compound	system	method	average bond length between Al in the second atomic layer and its host neighbors [angstrom]	mean Al–host bond distance at a third-layer site between the dimer rows [angstrom]	mean bond length of Al to its host neighbors in the fourth layer, inter-row site [angstrom]	mean bond length ⟨d(Al–host)⟩ for Al at a site in the 6th atomic layer [angstrom]	mean Al–host bond length at a top-layer site stripped of its H [angstrom]
H-covered diamond(001)-2×1	neutral Al atom on C's site, 1.01 nm² cell	r2SCAN+rVV10	1.94	2.06	2.05	2.10	2.15